Calculated properties

- S2 Ta1 Te2 W1 (space group Cm, monoclinic), atomically thin sheet, 2L: r2SCAN+rVV10 (remark: doubtful) E<sub>vac</sub> − E<sub>F</sub> 5.69 eV
- Fe1 Mn3 Te4 (space group P-3m1, trigonal), (10-10) facet, 7.1 Å thick: optB88-vdW E<sub>vac</sub> − E<sub>F</sub> 4.62 eV
- Al4 Ti1, slab model of the (100) surface, t<sub>film</sub> ≈ 11 Å, surface ∥ parent {210}_cubic, outermost Al → Ga: AM05 E<sub>vac</sub> − E<sub>F</sub> 4.24 eV
- Hf1 Pt1 Si1 (space group Pnma, orthorhombic), (110) facet, 6.7 Å thick: r2SCAN E<sub>vac</sub> − E<sub>F</sub> 4.09 eV
- Al2 Cu1 (space group Cmcm, orthorhombic), (010) facet, 17.5 Å thick: PBE+D3 E<sub>vac</sub> − E<sub>F</sub> 4.38 eV
- Cr1 Cu1 In1 Ru1 (space group P4mm, tetragonal), (110) facet, 4.5 Å thick: PBEsol (remark: not the ground state; doubtful: the cells may differ in a second way, such as a distortion that only some of them made, so their differences needn't come from the stated change) E<sub>vac</sub> − E<sub>F</sub> 4.48 eV
- C4 Co1 Sc3 (space group Immm, orthorhombic), (010) facet, 10.7 Å thick: PBEsol E<sub>vac</sub> − E<sub>F</sub> 3.95 eV
- Nb1 O4 Ti1 (space group Cmmm, orthorhombic), (010) facet, 3.4 Å thick: PBEsol E<sub>vac</sub> − E<sub>F</sub> 5.27 eV
- Co1 Ge1 Ru1 Si1 (space group P2<sub>1</sub>, monoclinic), (100) facet, 4.6 Å thick: PBEsol E<sub>vac</sub> − E<sub>F</sub> 4.58 eV
- D022 NbPd<sub>3</sub> (space group I4/mmm, tetragonal), (100) facet, 7.9 Å thick: r2SCAN E<sub>vac</sub> − E<sub>F</sub> 4.67 eV
- ordered Sb<sub>2</sub>S<sub>1.5</sub>Te<sub>1.5</sub> (space group Cm, monoclinic), atomically thin sheet, 3L: PBE+D3(BJ) (remark: doubtful) E<sub>vac</sub> − E<sub>F</sub> 5.83 eV
- Co1 Fe1 Ni1 (space group I4mm, tetragonal), (100) facet, 6.1 Å thick: WC E<sub>vac</sub> − E<sub>F</sub> 3.99 eV
- Mo1 Se4 Ta1 (space group Pmmn, orthorhombic), atomically thin sheet, 1 layer thick: optB88-vdW E<sub>vac</sub> − E<sub>F</sub> 5.55 eV
- L12 Fe<sub>3</sub>Pt (space group Pm-3m, cubic), (111) facet, 8.5 Å thick: WC E<sub>vac</sub> − E<sub>F</sub> 5.02 eV
- Al1 As1 Sc1 V1 (space group Pmn2<sub>1</sub>, orthorhombic), (100) facet, 7.5 Å thick: PBE E<sub>vac</sub> − E<sub>F</sub> 3.75 eV
- Pb1 Sc2 Zn1 (space group P4/mmm, tetragonal), (110) facet, 4.9 Å thick: LDA E<sub>vac</sub> − E<sub>F</sub> 4.17 eV